Calculated properties

Pd3Bi2Sb2 (C2/m); r2SCAN meta-GGA; electrons per atom (filled shells, Pd 4d): 9.3; band centre from the Fermi level (filled shells, Pd 4d): -3.26 eV; electrons per atom (filled shells, Bi 6s): 1.9; band centre from the Fermi level (filled shells, Bi 6s): -10.90 eV; electrons per atom (filled shells, Bi 6p): 3.0; band centre from the Fermi level (filled shells, Bi 6p): -3.17 eV
CaNi2In3 (Cmcm); r2SCAN meta-GGA; electrons per atom (filled shells, Ni 3d): 9.0; band centre from the Fermi level (filled shells, Ni 3d): -1.73 eV; electrons per atom (filled shells, In 5s): 1.2; band centre from the Fermi level (filled shells, In 5s): -5.83 eV; electrons per atom (filled shells, In 5p): 2.4; band centre from the Fermi level (filled shells, In 5p): -3.13 eV
Ag2Zn3Al (C2/m); r2SCAN meta-GGA; electrons per atom (filled shells, Ag 4d): 9.8; band centre from the Fermi level (filled shells, Ag 4d): -5.33 eV; electrons per atom (filled shells, Zn 3d): 10; band centre from the Fermi level (filled shells, Zn 3d): -7.73 eV; electrons per atom (filled shells, Al 3p): 2.7; band centre from the Fermi level (filled shells, Al 3p): -4.10 eV
La2Pt2Ge (Immm); r2SCAN meta-GGA; electrons per atom (filled shells, Ge 4s): 1.4; band centre from the Fermi level (filled shells, Ge 4s): -8.64 eV; electrons per atom (filled shells, Ge 4p): 2.9; band centre from the Fermi level (filled shells, Ge 4p): -2.69 eV
Lu5As2O10Cl (C2/m); r2SCAN meta-GGA; electrons per atom (filled shells, As 4p): 1.7; band centre from the valence band top (filled shells, As 4p): -4.39 eV; electrons per atom (filled shells, O 2p): 4.9; band centre from the valence band top (filled shells, O 2p): -3.17 eV; electrons per atom (filled shells, Cl 3p): 5.5; band centre from the valence band top (filled shells, Cl 3p): -2.30 eV
Hf2Fe2Ir2GaAl (P-4m2); r2SCAN meta-GGA; electrons per atom (filled shells, Ga 4s): 1.1; band centre from the valence band top (filled shells, Ga 4s): -7.84 eV; electrons per atom (filled shells, Ga 4p): 2.4; band centre from the valence band top (filled shells, Ga 4p): -4.01 eV; electrons per atom (filled shells, Al 3p): 2.4; band centre from the valence band top (filled shells, Al 3p): -3.92 eV
Sc6Co2Bi (Immm); r2SCAN meta-GGA; electrons per atom (filled shells, Bi 6p): 4.0; band centre from the Fermi level (filled shells, Bi 6p): -3.60 eV
Mg6Zn5 (C2/m); r2SCAN meta-GGA; electrons per atom (filled shells, Zn 3d): 10; band centre from the Fermi level (filled shells, Zn 3d): -7.68 eV
Ta8Rh (I4/mmm); r2SCAN meta-GGA; electrons per atom (filled shells, Ta 5d): 4.0; band centre from the Fermi level (filled shells, Ta 5d): -1.93 eV; electrons per atom (filled shells, Rh 4d): 8.2; band centre from the Fermi level (filled shells, Rh 4d): -3.23 eV
Co2FeGa (P4/mmm); r2SCAN meta-GGA; electrons per atom (filled shells, Ga 4p): 2.6; band centre from the Fermi level (filled shells, Ga 4p): -4.51 eV
Sr2HgAsP (Cmc2_1); r2SCAN+rVV10; electrons per atom (filled shells, Hg 5d): 9.9; band centre from the valence band top (filled shells, Hg 5d): -7.35 eV; electrons per atom (filled shells, As 4s): 1.8; band centre from the valence band top (filled shells, As 4s): -10.06 eV; electrons per atom (filled shells, As 4p): 4.7; band centre from the valence band top (filled shells, As 4p): -1.61 eV
Ti4CuSnN2 (P-6m2); r2SCAN meta-GGA; electrons per atom (filled shells, Ti 3d): 2.8; band centre from the Fermi level (filled shells, Ti 3d): -2.58 eV; electrons per atom (filled shells, Cu 3d): 9.7; band centre from the Fermi level (filled shells, Cu 3d): -3.09 eV; electrons per atom (filled shells, Sn 5s): 1.4; band centre from the Fermi level (filled shells, Sn 5s): -8.30 eV
Sc6TiS8 (Fm-3m); r2SCAN meta-GGA; electrons per atom (filled shells, Sc 3d): 1.9; electrons per atom (filled shells, Ti 3d): 2.9; band centre from the Fermi level (filled shells, Ti 3d): -2.19 eV; electrons per atom (filled shells, S 3p): 4.8; band centre from the Fermi level (filled shells, S 3p): -5.04 eV
YZnInSe3 (Cmcm); r2SCAN+rVV10; electrons per atom (filled shells, Se 4p): 4.8; band centre from the valence band top (filled shells, Se 4p): -2.68 eV
Ta3Ni4Si4 (Immm); r2SCAN meta-GGA; electrons per atom (filled shells, Ta 5d): 4.2; band centre from the Fermi level (filled shells, Ta 5d): -3.22 eV; electrons per atom (filled shells, Ni 3d): 8.9; band centre from the Fermi level (filled shells, Ni 3d): -2.78 eV; electrons per atom (filled shells, Si 3p): 3.1; band centre from the Fermi level (filled shells, Si 3p): -4.61 eV
ZrNi4Cd (F-43m); r2SCAN meta-GGA; electrons per atom (filled shells, Zr 4d): 3.4; band centre from the Fermi level (filled shells, Zr 4d): -2.83 eV; electrons per atom (filled shells, Ni 3d): 8.9; band centre from the Fermi level (filled shells, Ni 3d): -2.06 eV; electrons per atom (filled shells, Cd 4d): 9.9; band centre from the Fermi level (filled shells, Cd 4d): -9.38 eV
Cs3CeY2Te6 (C2/m); r2SCAN+rVV10; electrons per atom (filled shells, Te 5s): 1.7; band centre from the valence band top (filled shells, Te 5s): -10.70 eV; electrons per atom (filled shells, Te 5p): 4.8; band centre from the valence band top (filled shells, Te 5p): -2.15 eV
NiPt7Cu4 (P-3m1); r2SCAN meta-GGA; electrons per atom (filled shells, Ni 3d): 8.7; band centre from the Fermi level (filled shells, Ni 3d): -2.41 eV; electrons per atom (filled shells, Pt 5d): 9.0; band centre from the Fermi level (filled shells, Pt 5d): -3.44 eV; electrons per atom (filled shells, Cu 3d): 9.8; band centre from the Fermi level (filled shells, Cu 3d): -2.33 eV
La3Ag2Al9 (Immm); r2SCAN meta-GGA; electrons per atom (filled shells, Al 3p): 2.2; band centre from the Fermi level (filled shells, Al 3p): -2.94 eV
Ir2NiGa (Fm-3m); r2SCAN meta-GGA; electrons per atom (filled shells, Ir 5d): 8.1; band centre from the Fermi level (filled shells, Ir 5d): -3.30 eV; electrons per atom (filled shells, Ni 3d): 8.6; band centre from the Fermi level (filled shells, Ni 3d): -2.55 eV; electrons per atom (filled shells, Ga 4s): 1.2; band centre from the Fermi level (filled shells, Ga 4s): -8.12 eV
ScZrPd2 (Fm-3m); r2SCAN meta-GGA; electrons per atom (filled shells, Sc 3d): 1.7; band centre from the Fermi level (filled shells, Sc 3d): -2.53 eV; electrons per atom (filled shells, Zr 4d): 3.0; band centre from the Fermi level (filled shells, Zr 4d): -2.50 eV; electrons per atom (filled shells, Pd 4d): 9.2; band centre from the Fermi level (filled shells, Pd 4d): -3.84 eV
BaCoP2O7 (P2_1/c); r2SCAN+U; electrons per atom (filled shells, O 2p): 5.1; band centre from the valence band top (filled shells, O 2p): -3.29 eV
SrPdPtBi2 (P2_1/m); r2SCAN+rVV10; electrons per atom (filled shells, Pd 4d): 9.4; band centre from the Fermi level (filled shells, Pd 4d): -3.15 eV; electrons per atom (filled shells, Pt 5d): 9.2; band centre from the Fermi level (filled shells, Pt 5d): -3.19 eV; electrons per atom (filled shells, Bi 6s): 1.8; band centre from the Fermi level (filled shells, Bi 6s): -11.32 eV
Ti5WC5 (C2/m); r2SCAN meta-GGA; electrons per atom (filled shells, Ti 3d): 2.8; band centre from the Fermi level (filled shells, Ti 3d): -3.07 eV; electrons per atom (filled shells, W 5d): 4.6; electrons per atom (filled shells, C 2p): 3.4; band centre from the Fermi level (filled shells, C 2p): -3.99 eV